With r2SCAN, we obtain for Co_i in amorphous Zn2SiO4 (charge state q = +1, lowest-energy site per supercell, averaged over supercells) (remark: a learned potential made the glass; charge or spin leaves the guest in some cells) a Bader charge of Co of 1.15 e and a net spin moment of 3 μB.
Calculations on a surface Co atom (bonded to 9 Co, and to O of the adsorbate; 0.1 Å above the adsorbate-free surface's top heavy atom; one of 2 alike) beside intact adsorbed butanal on clean Co(0001) (surface coverage 1.19 nm⁻²) with r²SCAN on r²SCAN+rVV10 geometries yield a Bader charge of Co (ground state) of 0.18 e, a Bader charge of Co (with the core hole, counting its charge) of 0.05 e, a local spin moment of Co (ground state) of 1.91 μB and a local spin moment of Co (with the core hole) of 0.58 μB.
With r2SCAN, we obtain for Co_i in amorphous Sc2O3 (charge state q = -1, lowest-energy site per supercell, averaged over supercells) (remark: a learned potential made the glass) a Bader charge of Co of -0.07 e and a net spin moment of 0.0 μB.
With r²SCAN on r²SCAN+rVV10 geometries, we obtain for a Co atom (in C12H10Co2O6; bonded to 4 C and Co, and to 2 Mo of the surface) of reacted dicobalt hexacarbonyl tert-butylacetylene (rearranged) on Mo(110) surface with a 1/2 ML (2×1) oxygen overlayer in threefold sites (surface coverage 0.55 nm⁻²) (remark: other products may be lower) a Bader charge of Co (ground state) of 0.46 e, a Bader charge of Co (with the core hole, counting its charge) of 0.32 e and an adsorbate's gain of Bader electrons with the core hole (which overstates the charge transfer) of 0.87.
With r2SCAN, we obtain for an extra Co atom in amorphous SiO2 with one OH group to six Si (charge 0, mean over cells' lowest sites) (remark: the glass is a bond-switching model) a Bader charge of Co of 1.26 e and a net spin moment of 3 μB.
Calculations on a Co atom (in C5H5Co; bonded to 5 C, and to 3 O of the surface) of the adsorbed product of the step O-H* + CoCp2 → O-Co(C5H5)* + CpH on hydroxylated alpha-phase Al2O3 (0001) with 15.3 × 10¹⁴ bridging OH groups per cm² (surface coverage 0.73 nm⁻²) with r²SCAN on r²SCAN+rVV10 geometries (remark: the program warned about the relaxation's electronic state; the product may have lower forms) yield a Bader charge of Co (ground state) of 1.17 e and a local spin moment of Co (ground state) of 2.54 μB.
With r2SCAN, we obtain for Co migration by the interstitial mechanism in TaN [P-62m] a Bader charge of Co (at the transition state) of -0.19 e, a magnetic moment of Co (at the transition state) of 0 μB, a relaxation volume (at the transition state) of 13.2 Å³, a shortest Co-N distance (at the transition state) of 1.88 Å and a shortest Co-Ta distance (at the transition state) of 2.06 Å.
With r2SCAN, we obtain for Co on Au's site in AuAl2 [Fm-3m] a Bader charge of Co of -4.39 e, a magnetic moment of Co of 0 μB, a relaxation volume of -8.7 Å³ and a shortest Co-Al distance of 2.43 Å.
Calculations on Co on Os's site in OsAl [Pm-3m] with r2SCAN yield a Bader charge of Co of -1.04 e, a magnetic moment of Co of 0 μB, a relaxation volume of -3.3 Å³, a shortest Co-Al distance of 2.56 Å and a shortest Co-Os distance of 2.99 Å.
With r2SCAN, we obtain for cobalt diffusion by exchange with a vacancy in Ru2Al3 [I4/mmm] (substitutional on the Ru site, paired with V_Ru) a Bader charge of Co (at the transition state) of -1.96 e, a magnetic moment of Co (at the transition state) of 0 μB, a relaxation volume (at the transition state) of 0.0 Å³, a shortest Co-Al distance (at the transition state) of 2.45 Å and a shortest Co-Ru distance (at the transition state) of 3.01 Å.
With r2SCAN, we obtain for cobalt diffusion by exchange with a vacancy in Pd2Si (dipalladium silicide) [P-62m] (substitutional on the Pd site, paired with V_Pd) a Bader charge of Co (at the transition state) of 0.28 e, a magnetic moment of Co (at the transition state) of 1.70 μB, a relaxation volume (at the transition state) of 0.8 Å³, a shortest Co-Si distance (at the transition state) of 2.40 Å and a shortest Co-Pd distance (at the transition state) of 2.64 Å.